Calculations on KAu(SO₄)₂ (C2/c) with r2SCAN yield a bulk over shear modulus of 1.74, a longitudinal sound speed of 3.24 km/s, a transverse sound speed of 1.85 km/s, a mean sound speed of 2.05 km/s, a Debye temperature of 253 K and a minimum lattice thermal conductivity of 0.66 W/(m K). With r2SCAN, we obtain for Ta6RhIr (Pm-3) an interband ε2 (3 eV) of 18 and an interband ε2 (5 eV) of 9.1. Calculations on CdZnSeS (R3m) with r2SCAN yield a gap slope with pressure of 25.4 meV/GPa, a calculated gap slope with log volume of -1.52 eV, a calculated least direct gap slope with log volume of -1.52 eV and a hydrostatic bulk modulus of 59.8 GPa. Calculations on TiTa3Ga2C2 (P3m1) with r2SCAN yield a unscreened plasma energy of free electrons of 4.00 eV, a least unscreened plasma energy over polarisations of 2.77 eV, a lowest plasmon of 20.39 eV, a sunlight absorbed by an opaque piece of 47 %, a daylight through a 10 nm film of 27 % and a width of hyperbolic range of 0.00 eV. With r2SCAN shifted to the HSE06 gap, we obtain for sodium chromium uranium oxide (Na₄Cr₃UO₁₄) (P1̄) a refractive index at long wavelengths of 1.95, an electronic permittivity of 3.79, a refractive index at 589 nm of 2.02, a birefringence at long wavelengths of 0.022, a birefringence at 589 nm of 0.041 and a Abbe number of 18. Calculations on BaCl₂F₈ (I4̄) with r2SCAN shifted to the HSE06 gap yield a refractive index at long wavelengths of 1.70, an electronic permittivity of 2.88, a refractive index at 589 nm of 1.73, a birefringence at long wavelengths of 0.212, a birefringence at 589 nm of 0.228 and a Abbe number of 33. With r2SCAN, we obtain for Ti₆CN₅ (C2/m) a states at the Fermi level per eV per atom of its element (Ti 3d) of 0.58, a states at the Fermi level per eV per atom of its element (C 2p) of 0.068 and a states at the Fermi level per eV per atom of its element (N 2p) of 0.096. With r2SCAN, we obtain for La2Mg4RhPd (Amm2) a formation energy of -0.51 eV/atom. With r2SCAN, we obtain for lanthanum nickel rhodium germanide (LaNiRhGe₂) (P4/nmm) a quadrupole coupling size (Ni) of 6.34 MHz, a highest NQR line (Ni) of 3.17 MHz, a field gradient Vzz (Rh) of 0.50 ×10²¹ V/m² and a field gradient's asymmetry (Rh) of 0.00. With r2SCAN, we obtain for the Pd-Ag-Au-In compound PdAgAuIn (I4̄m2) (remark: metallic, and in good metals electrons carry most of the heat) a bulk over shear modulus of 5.42, a longitudinal sound speed of 3.58 km/s, a transverse sound speed of 1.38 km/s, a mean sound speed of 1.56 km/s, a Debye temperature of 180 K and a minimum lattice thermal conductivity of 0.53 W/(m K). Calculations on aluminum tantalum sulfide (AlTa₃S₆) (P6₃/mcm) with r2SCAN yield an electrons per atom (filled shells, Al 3p) of 1.7, an electrons per atom (filled shells, Ta 5d) of 4.0, a band centre from the Fermi level (filled shells, Ta 5d) of -3.99 eV, an electrons per atom (filled shells, S 3p) of 4.5 and a band centre from the Fermi level (filled shells, S 3p) of -5.06 eV. With r2SCAN, we obtain for cobalt palladium platinum silicide (Co₂PdPtSi₂) (P4mm) a unscreened plasma energy of free electrons of 3.94 eV, a least unscreened plasma energy over polarisations of 3.71 eV, a lowest plasmon of 19.29 eV, a sunlight absorbed by an opaque piece of 51 %, a daylight through a 10 nm film of 23 % and a width of hyperbolic range of 0.00 eV.